Computed values

Y2Rh2In (space group Immm) by HISS -> computed energy band gap 0.00 eV